Simulation summary

DFT (PBEsol) run on S substituting for Si at the (011) twin boundary in C54 TiSi2, 0.88 solute atoms per nm², with a the shortest axis and c the longest (remark: not checked against measurements; the solute's site lies off the boundary plane) finished: E_seg at the most stable site vs. the same site type in bulk TiSi₂ (negative if bound) = 0.07 eV